Computed values

Crystal; Symmetry; System; Functional; Remark; Result
tungsten(IV) selenide; -; PKA on the W sublattice, 2H polytype, bonded to 6 Se, 150-atom cell at 0 K, at r2SCAN+rVV10's lattice, kicked along [0.69 0.31 -1 -0.51], 31° from pointing at a bonded neighbour, on a line that passes 1.3 Å from the Se atom 2.2 Å ahead, one trajectory after a recoil of 27.1 eV; r2SCAN molecular dynamics; -; "primary knock-on atom (PKA) kinetic energy Ek at a simulation time of 96.69 fs 3.62 eV; primary knock-on atom (PKA) kinetic energy Ek at a simulation time of 139.27 fs 2.54 eV; primary knock-on atom (PKA) kinetic energy Ek at a simulation time of 209.97 fs 0.77 eV; primary knock-on atom (PKA) kinetic energy Ek at a simulation time of 315.87 fs 0.86 eV; primary knock-on atom (PKA) kinetic energy Ek at a simulation time of 476.4 fs 0.16 eV; primary knock-on atom (PKA) kinetic energy Ek at a simulation time of 707.81 fs 0.44 eV"
moly disulfide; -; PKA on the S sublattice, 2H polytype, bonded to 3 Mo, 150-atom cell at 0 K, at r2SCAN+rVV10's lattice, kicked along [-1 0.04 0.96 0.42], 4° from pointing at a bonded neighbour, on a line that passes 0.2 Å from the Mo atom 2.4 Å ahead, one trajectory after a recoil of 24.8 eV; r2SCAN molecular dynamics; -; "primary knock-on atom (PKA) kinetic energy Ek at a simulation time of 444.49 fs 0.27 eV; primary knock-on atom (PKA) kinetic energy Ek at a simulation time of 663.24 fs 0.03 eV"
indium gallium zinc oxide; -; PKA on the O sublattice, layered, Ga/Zn-ordered structure, axes b < a < c, bonded to 2 Ga and 2 Zn, 182-atom cell at 0 K, kicked about 3° off [010], 33° from pointing at a bonded neighbour, on a line that passes 0.2 Å from the O atom 3.3 Å ahead, one trajectory after a recoil of 17.2 eV; r2SCAN molecular dynamics; may be off, as a trajectory didn't conserve energy well; "primary knock-on atom (PKA) kinetic energy Ek at a simulation time of 3.12 fs 15.50 eV; primary knock-on atom (PKA) kinetic energy Ek at a simulation time of 3.91 fs 14.41 eV; primary knock-on atom (PKA) kinetic energy Ek at a simulation time of 5.5 fs 11.56 eV; primary knock-on atom (PKA) kinetic energy Ek at a simulation time of 9.03 fs 8.82 eV; primary knock-on atom (PKA) kinetic energy Ek at a simulation time of 13.18 fs 9.68 eV; primary knock-on atom (PKA) kinetic energy Ek at a simulation time of 18.38 fs 6.96 eV"
cubic aluminium antimonide; F-43m, #216; PKA on the Al sublattice, bonded to 4 Sb, 144-atom cell at 0 K, kicked along [-1 -0.72 0.65], 11° from pointing at a bonded neighbour, on a line that passes 0.5 Å from the Sb atom 2.6 Å ahead, one trajectory after a recoil of 18.8 eV; r2SCAN molecular dynamics; -; "primary knock-on atom (PKA) kinetic energy Ek at a simulation time of 409.02 fs 0.17 eV; primary knock-on atom (PKA) kinetic energy Ek at a simulation time of 608.68 fs 0.24 eV; primary knock-on atom (PKA) kinetic energy Ek at a simulation time of 910.6 fs 0.10 eV; primary knock-on atom (PKA) kinetic energy Ek at a simulation time of 1368.36 fs 0.03 eV"
diantimony tritelluride; -; PKA on the Te sublattice, tetradymite structure, bonded to 3 Sb, 140-atom cell at 0 K, at r2SCAN+rVV10's lattice, kicked about 3° off the line of one of its bonds, away from that neighbour, 86° from pointing at a bonded neighbour, 122° from the c axis, on a line that passes 1.2 Å from the Te atom 3.7 Å ahead, one trajectory after a recoil of 11.9 eV; r2SCAN molecular dynamics; -; "primary knock-on atom (PKA) kinetic energy Ek at a simulation time of 78.66 fs 2.40 eV; primary knock-on atom (PKA) kinetic energy Ek at a simulation time of 121.04 fs 0.74 eV; primary knock-on atom (PKA) kinetic energy Ek at a simulation time of 180.47 fs 0.31 eV; primary knock-on atom (PKA) kinetic energy Ek at a simulation time of 262.97 fs 0.14 eV; primary knock-on atom (PKA) kinetic energy Ek at a simulation time of 397.97 fs 0.21 eV; primary knock-on atom (PKA) kinetic energy Ek at a simulation time of 592.97 fs 0.19 eV"
cubic indium monophosphide; F-43m, #216; PKA on the In sublattice, bonded to 4 P, 144-atom cell at 0 K, kicked along [-1 -0.72 0.65], 11° from pointing at a bonded neighbour, on a line that passes 0.5 Å from the P atom 2.5 Å ahead, one trajectory after a recoil of 17.2 eV; r2SCAN molecular dynamics; -; "primary knock-on atom (PKA) kinetic energy Ek at a simulation time of 7.21 fs 16.25 eV; primary knock-on atom (PKA) kinetic energy Ek at a simulation time of 11.57 fs 14.30 eV; primary knock-on atom (PKA) kinetic energy Ek at a simulation time of 16.29 fs 10.99 eV; primary knock-on atom (PKA) kinetic energy Ek at a simulation time of 23.48 fs 6.57 eV; primary knock-on atom (PKA) kinetic energy Ek at a simulation time of 33.38 fs 4.35 eV; primary knock-on atom (PKA) kinetic energy Ek at a simulation time of 50.12 fs 3.29 eV"